First-principles data

With rev-vdW-DF2, we obtain for Mo(NH2)I2(ad) → Mo(NH)I2(ad) + H(ad) on β-Mo2N(001) (Mo/N-terminated) (remark: this method missed its lab check; the program warned about an electronic state) an Ea from the adsorbed reactant of 1.40 eV.

With r2SCAN meta-GGA, we obtain for an In atom (neighbours O at 2.05, 2.12, 2.19 and 2.24 Å; H at 1.89 and 1.94 Å; nearest metal Zn at 2.96 Å; 1.83 Å from the defect) at an O vacancy holding two H (charge +1; as two H on metals; the missing O was bonded to 1 In, 1 Ga and 2 Zn; nearest metals In at 1.8 Å, Zn at 2.2 Å, Zn at 2.2 Å, Ga at 2.3 Å and Zn at 3.5 Å) in amorphous In-Ga-Zn oxide (In:Ga:Zn = 2:1:1) (remark: a learned potential made the glass; the structure isn't a minimum in HSE06; this form is never the stable one in HSE06) an atomic s spin population ρs in the PAW sphere of -0.013 electrons, an on-site p spin magnetisation within the PAW radius of -0.007 electrons and a d component of the site-projected spin magnetisation (PAW sphere) of 0.023 electrons.

With HSE06 hybrid DFT, we obtain for a Ge dangling bond (backed by three O) near the interface of nitrided GeO2 on Ge(001) (5.1 Å into the amorphous GeO2 from interface 1, Fermi level at the VBM of Ge, against H2 molecules) (remark: one site in one model; not checked against measurements) a defect formation energy from the H-passivated site, charge state 0 of 1.31 eV and a defect formation energy from the H-passivated site, charge state -1 of 1.74 eV.

Calculations on the reaction Ta(NH)Br2* + H* → Ta(NH)Br* + HBr* on N-terminated ε-TaN(10-11) with optB88-vdW//rev-vdW-DF2 (remark: the same calculation in rev-vdW-DF2 missed its lab check; a much lower path may exist; only an estimate, as no saddle converged) yield a ΔE‡ from the separately adsorbed reactants of 3.80 eV.

Calculations on polar orthorhombic (Pca21) HfO2 with Al on 6.25% of the cation sites and compensating vacancies on 1.56% of the O sites, with the dopants filling adjacent cation planes in turn, normal to the polar phase's b axis (stress-free, Hf30Al2O63 cell, uniform polarization reversal with oxygen crossing the cation planes, through Pbcm) with r2SCAN+rVV10 (remark: this method missed its lab check; real films switch at far lower fields) yield an intrinsic coercive field from the maximum slope of the switching path, forward of 17.3 MV/cm and a theoretical intrinsic coercivity from the steepest slope of the polarization-reversal path, backward of 19.0 MV/cm.

With r2SCAN meta-GGA, we obtain for an In atom (with a share of the trapped electrons; neighbours O at 2.09, 2.11, 2.14 and 2.33 Å; nearest metal Ga at 2.63 Å; 1.98 Å from the defect) at an O vacancy holding one H (charge -1; as H on metal; the missing O was bonded to 2 In, 1 Ga and 1 Zn; nearest metals Zn at 1.7 Å, Ga at 1.7 Å, In at 2.0 Å, In at 2.3 Å and Zn at 3.2 Å) in a-InGaZnO4 cooled at a rate of 3 × 10¹² K/s (remark: such values missed their lab check, which had only other elements; a learned potential made the glass; it may ionize in a larger cell; metals trap two of the electrons, and in HSE06 such forms are almost never as stable as charge +1) a ¹¹⁵In nuclear quadrupole coupling constant (C_Q) of 181 MHz and an electric field gradient asymmetry parameter of 0.50.

Calculations on the Σ5 (001) twist grain boundary in bcc Fe with r2SCAN meta-GGA (remark: not checked against measurements; r2SCAN probably overstates its magnetism; the cut leaves faces that lie above the crystal's plain ones) yield a W_sep (work of separation) of 3.80 J m⁻².

With transition-state theory on optB88-vdW//r2SCAN+rVV10, we obtain for WF6 adsorbed on a full inhibitor layer of bis(dimethylamino)dimethylsilane (bound by SiMe2(NMe2)2 + H* → SiC4H12N* + C2H7N; 2.1 per nm²), less one molecule per cell, on a-SiO2 with a surface OH coverage of 4.1 per nm² (1.45 nm² supercell) (remark: not checked against measurements; one patch of a glass that a learned potential made; the reference layer relaxed to a lower form; the slab has a lower form; with estimated vibrations) a common logarithm of k_des in s⁻¹ for the molecularly adsorbed species leaving intact at 250 °C of 11.2, a common logarithm of k_des in s⁻¹ for the molecularly adsorbed species leaving intact at 400 °C of 12.2 and a common logarithm of k_des in s⁻¹ for the molecularly adsorbed species leaving intact at 550 °C of 12.8.

Calculations on the gas-phase reaction Rh(acac)(C2H4)2 + H2 → RhH(C2H4)2 + Hacac (acac: acetylacetonato) with PBE0-D3(BJ) yield a magnitude of the imaginary vibrational frequency at the first-order saddle point of 476 cm^-1, a R(H-H) at the transition state, bond breaking of 0.905 Å, a Rh-O distance of the breaking bond at the TS of 2.971 Å, a forming O-H bond length in the transition state of 1.433 Å and a forming Rh-H bond length in the transition state of 1.726 Å.

Calculations on the etch step (*Ge)3GeH + H2O(g) + H2O(g) → (*Ge)3Ge(OH) + H2(g) + H2O(g) (H2O replacing H, with a second H2O as the proton's relay) on (111)-oriented germanium in which every top surface atom carries one H atom (1.25 nm² surface cell) with HSE06-D3(BJ)//r2SCAN+rVV10 (remark: r2SCAN+rVV10 missed its lab check on barriers) yield an Ea (from the adsorbed state) of 1.72 eV, a transition-state energy relative to the separated reactants of 1.24 eV, a reverse activation energy relative to the adsorbed products of 1.54 eV and an overall reaction barrier, taken as the greatest climb from any state to a later one on the energy profile including desorption of 1.72 eV.

With RPBE on rescaled r2SCAN geometries, we obtain for a free-standing 0.7 nm thick (10-10) film of Ru (P63/mmc) (6 atomic layers, both faces Ru-terminated and cut 0.78 Å above the next layer, with 8.7 F atoms/nm² adsorbed in an ordered layer on the top face) (remark: this method missed its lab check on elements' work functions) an average work function of the top and bottom surfaces of 5.88 eV.

With ωB97X-D3(BJ), we obtain for gaseous SnH2(OMe)⁺ (singlet, cation of: dihydrido(methoxo)tin) a tin–hydrogen distance (centre to ligand) of 1.678 Å, a distance between Sn and O of 1.878 Å, an angle H-Sn-H of 132 °, a min ∠H-Sn-O of 112 ° and a largest H–Sn–O bond angle of 116 °.

Calculations on a pair of neutral Ne and S atoms in vacuum (lowest-energy state found, with respect to the isolated atoms) with scalar-relativistic LDA (remark: not checked against measurements) yield a two-body interaction energy at 0.8 Å separation of 85.36 eV, a two-body interaction energy at 0.9 Å separation of 50.70 eV, a two-body interaction energy at 1 Å separation of 30.86 eV, a two-body interaction energy at 1.1 Å separation of 19.20 eV, a two-body interaction energy at 1.2 Å separation of 12.20 eV and a two-body interaction energy at 1.3 Å separation of 7.917 eV.

Calculations on the reaction SiH3CH3(g) → SiH3* + CH3* (dissociative adsorption) at the two atoms of one dimer (bare Si and bare Si) on otherwise H-terminated Si(001)-(2×1) (2.36 nm² surface cell) with r2SCAN+rVV10 yield a R(Si-Si) in the transition-state geometry, new bond of 2.70 Å, a TS distance between the C and Si atoms that become bonded of 2.42 Å, a R(Si-C) in the transition-state geometry, bond broken of 1.99 Å and a lower bound on the imaginary mode frequency at the first-order saddle point of 295 cm^-1.

With HSE06 ΔSCF, we obtain for an O atom (bonded to 1 H at 0.98 Å and 2 Si at 1.74 Å; bonded to the added H; 5.2 Å into the amorphous SiO2 from the interface) at interstitial H (charge +1; 5.1 Å into the amorphous SiO2 from the interface) in a stack of SiO2/Si(111) stack (remark: atoms' shifts narrowly missed their lab check; one small model of the interface) an O 1s CLS vs. mean BE inside defect-free a-SiO2 of 4.10 eV.

With rev-vdW-DF2//r2SCAN+rVV10, we obtain for the reaction 1/2 H2(g) → H(surface) on H-covered Al(100) at a coverage of 0.8 H atoms/nm², starting from the clean surface (1.27 nm² surface cell) (remark: r2SCAN+rVV10 missed its lab check) an average reaction energy from zero to this coverage of 0.08 eV.

Calculations on O bound to the Hf vacancy in HfN (hafnium nitride) (Fm-3m) (O with 3 Hf and 4 N neighbors, incl. Hf vacancy formation, μ_O from H2O with H2 as product, μ_Hf from pure Hf) with PBEsol on rescaled r2SCAN geometries (remark: not checked against measurements; a site further from the vacancy may bind it more) yield a heat of solution without zero-point correction of 4.32 eV and a heat of solution with the ZPE correction calculated in r2SCAN of 4.13 eV.

Calculations on the aqueous species CrF(H2O)5⁺ (oct., mult. = 5) with B3LYP-D4/C-PCM with no outer waters yield a Cr-F distance of 1.914 Å, a minimum Cr–O(H2O) bond distance of 2.113 Å and a maximum Cr–O distance to coordinated water of 2.483 Å.

Calculations on Sr3Li2 (P4_2/mnm) (at the r2SCAN equilibrium geometry) with LAK (remark: the structure isn't fully relaxed) yield a mean Fermi velocity vF of 3.94 ×10⁵ m/s.

Calculations on a pair of neutral B and La atoms in vacuum (lowest-energy state found, with respect to the isolated atoms) with scalar-relativistic MP2 (remark: not checked against measurements) yield a two-body interaction energy at 0.15 Å separation of 9265.2 eV, a two-body interaction energy at 0.2 Å separation of 5350.4 eV, a two-body interaction energy at 0.25 Å separation of 3309.2 eV, a two-body interaction energy at 0.3 Å separation of 2177.1 eV, a two-body interaction energy at 0.35 Å separation of 1513.2 eV and a two-body interaction energy at 0.4 Å separation of 1094.0 eV.

Calculations on the gas-phase abstraction Ir(MeCp)(chd) + O → Ir(cyclo[C(CH2)CHCHCHCH])(chd) + OH (chd: 1,3-cyclohexadiene) with PBE0-D3(BJ)//ωB97X-D3(BJ) (remark: the same calculation in ωB97M-V missed its lab check on activation energies; a lower saddle may exist) yield a transition-state enthalpy relative to the separated reactants at 298 K for the triplet pathway of -16.3 kJ mol⁻¹.

Calculations on a (111) slab of HfSi (hafnium monosilicide) (Pnma) (outer planes as cut: Hf/Hf/Si/Hf at depths of 0.0/0.3/0.6/0.7 Å, axes: 6.9 × 3.8 × 5.2 Å) with optB88-vdW//rev-vdW-DF2 (remark: not checked against measurements) yield a work function Φ of 3.68 eV.

Calculations on an O atom (bonded to 1 In, 1 Ga and 2 Zn at 1.82 to 2.30 Å) in a-InGaZnO (In:Ga:Zn = 1:2:1) (defect-free quenched configuration #2) with r2SCAN meta-GGA (remark: such values missed their lab check; a learned potential made the glass) yield a nuclear quadrupole coupling constant C_Q of ¹⁷O of -3.43 MHz and an electric field gradient asymmetry parameter of 0.68.

With RPBE on r2SCAN+rVV10 geometries, we obtain for one Pt atom on free-standing monolayer 1H-MoSe2 with two neighbouring empty Se columns (remark: the same calculation in r2SCAN+rVV10 missed its lab check) a −ΔE_ads at the most stable site, relative to the free atom of 4.34 eV, a relative energy of the permeation transition state (reference: isolated atom) of -4.06 eV, an energy of the lowest-energy site referenced to the adatom on the pristine sheet of -2.30 eV and an energy change from an adatom on the pristine sheet to the transition state for crossing the sheet of -2.02 eV.